First-principles data

Task: estimate the r²SCAN+rVV10//rev-vdW-DF2 result for the decomposition of surface-bound NBN to surface-bound BN and nitrogen adatom on Ru(0001) (remark: not checked against measurements).
Answer: energy change of the surface reaction, each species adsorbed on its own -0.48 eV

Q: What does r²SCAN+rVV10//rev-vdW-DF2 give for the dissociation of Rh(cyclo[C(CHCH3)CHCHCHCH])(CHD)* into Rh(CHD)* and cyclo[C(CHCH3)CHCHCHCH]* on the Rh(211) surface (chd: 1,3-cyclohexadiene) (remark: this method puts whole depositions too far uphill; the slab's lower magnetic state isn't used)?
A: The energy change of the surface reaction, each species adsorbed on its own is -0.67 eV.

Q: What does RPBE//r²SCAN+rVV10 give for the reaction In(CH3)2* → InCH3* + CH3* (decomposition of an adsorbed fragment; the group's CH3 moves to a surface Si atom that is three or more bonds from its site, and its In atom bonds to a surface Si atom that is two bonds from its site) at the two atoms of one dimer (Si-In(CH3)2 and Si-CH3) on otherwise clean Si(001)-2×1 (2.36 nm² cell) (remark: not checked against measurements; the path was followed in a higher electronic state; the surface rearranged as it relaxed)?
A: The reaction energy is -1.26 eV.

Task: estimate the HSE06-D3(BJ)//r²SCAN+rVV10 result for the reaction O-H* + O-BCl2* → (O)2BCl* + HCl (later ligand exchange; following O-H* + BCl3 → O-BCl2* + HCl; the grafted B is bonded to one O and one OH of the surface) on amorphous SiO2 with 4.1 OH/nm² (surface supercell of 1.45 nm²) (remark: not checked against measurements; one patch of a glass that a learned potential made).
Answer: ΔE_rxn (separated products) -0.03 eV, energy of reaction to the adsorbed products (desorption not included) -0.29 eV and desorption energy of the volatile product 0.26 eV

Q: What does rev-vdW-DF2//r²SCAN+rVV10 give for the reaction C2H3O2* → CH3* + CO2 at a full inhibitor layer of acetic acid (bound by AcOH → C2H3O2* + ½ H2; 7.4 per nm²) on clean W(110) (supercell area of 1.48 nm²) (remark: r2SCAN+rVV10 missed its lab check on layers' densities and losses)?
A: The E_rxn, adsorbed final state is 2.96 eV, the ΔE_rxn to the separated products is 2.69 eV and the ΔE_des (gaseous product) is -0.28 eV.

Q: What does r²SCAN+rVV10//rev-vdW-DF2 give for the SiH3SiH2* fragmentation step giving SiH3* + SiH2* on an Mo(321) slab (remark: not checked against measurements; an adsorbate has partly split)?
A: The energy change of the surface reaction, each species adsorbed on its own is -1.28 eV.

Q: What does HSE06-D3(BJ)//r²SCAN+rVV10 give for the reaction [C4H10O3P]H* + Hf(NEtMe)4 → [C4H10O3P]Hf(NEtMe)3* + HNEtMe (Hf(NEtMe)4 = tetrakis(ethylmethylamido)hafnium) at a full inhibitor layer of butylphosphonic acid (bound by BuPO3H2 + OH* → PC4H10O3* + H2O; 3.3 per nm²) on amorphous HfO2 with 6.7 OH/nm² (supercell area of 1.19 nm²) (remark: not checked against measurements; one patch of a glass that a learned potential made)?
A: The energy of the adsorbed products relative to the separated reactants is -1.32 eV and the overall reaction energy, separated reactants to separated products is -0.84 eV.

Task: estimate the optB88-vdW//rev-vdW-DF2 result for the decomposition of surface-bound CH3CC(O)CCHCHC to surface-bound CH2CC(O)CCHCHC and hydrogen adatom on Ir(111) (remark: not checked against measurements).
Answer: energy change of the surface reaction, each species adsorbed on its own -0.30 eV

Task: estimate the r²SCAN+rVV10//rev-vdW-DF2 result for the reaction Pt(MeCp)(CH3)2* → Pt(MeCp)(CH3)* + CH3* on Si-terminated PtSi(011) (axes b < a < c) (remark: this method puts whole depositions too far uphill).
Answer: energy change of the surface reaction, each species adsorbed on its own -1.28 eV

Q: What does rev-vdW-DF2 give for the reaction C6H6* → cyclo[CCHCHCHCHCH]* + H* on Si-terminated C49-TiSi2(021) (axes a < c < b) (remark: not checked against measurements)?
A: The energy change of the surface reaction, each species adsorbed on its own is -0.36 eV.

Task: estimate the optB88-vdW//r²SCAN+rVV10 result for the reaction EtOH → OEt* + H* (by O-H scission, opening one of the surface's Si-N bonds; EtOH = ethanol) on amorphous Si3N4 film surface with NH2 and NH site densities of 4.3 and 4.3 nm⁻², respectively (supercell area of 1.16 nm²) (remark: not checked against measurements; its edge-sharing tetrahedra may be unusually reactive; one patch of a glass that a learned potential made; the slab has a lower form).
Answer: reaction energy from the separated reactants to the adsorbed products, with the surface annealed -1.12 eV

Task: estimate the optB88-vdW//r²SCAN+rVV10 result for the reaction O-H* + Ru(dmbd)(CO)3 → O-Ru(CO)3(dmbd·H)* (Ru(dmbd)(CO)3 = tricarbonyl(2,3-dimethylbutadiene)ruthenium) on amorphous Ta2O5 with 4.7 OH per nm² (1.27 nm² cell) (remark: not checked against measurements; one patch of a glass that a learned potential made; the slab has a lower form).
Answer: reaction energy from the separated reactants to the adsorbed products, with the surface annealed -1.33 eV

Q: What does RPBE//r²SCAN+rVV10 give for the reaction O-H* + MoOCl4 → O-MoOCl3* + HCl on TiN(111) with a full monolayer of O at the next-layer N lattice sites and 1/3 ML H bonded to O (supercell area of 0.93 nm²) (remark: not checked against measurements)?
A: The energy of the adsorbed products relative to the separated reactants is -0.11 eV, the overall reaction energy, separated reactants to separated products is -0.09 eV and the ΔE_des (gaseous product) is 0.02 eV.

Task: estimate the rev-vdW-DF2 result for loss of one H atom from adsorbed CHCHC to the surface, forming CCHC* and H*, on Al-terminated Al3Ti(110) (remark: not checked against measurements).
Answer: energy change of the surface reaction, each species adsorbed on its own 0.21 eV

Q: What does r²SCAN+rVV10//rev-vdW-DF2 give for N loss from adsorbed MoN(CO)3 to give Mo(CO)3* and N* on β-Mo2N(001) with Mo/N termination (remark: this method puts whole depositions too far uphill)?
A: The energy change of the surface reaction, each species adsorbed on its own is -0.24 eV.